Computed values

the aqueous cleavage of the Si-O bond of SiF3-OSiH3 (a cluster model of SiO2) by H3PO4 with H3O⁺, 3 further explicit waters, etchant at 1 mol/L, its parts already together, associative path | ωB97M-V/SMD//B3LYP-D4 (remark: this method missed its lab check; no saddle was found, so a constrained structure stands in for it) | electronic energy of the third transition state (Si–O bond breaking) with respect to the separated reactants -3.7 kJ/mol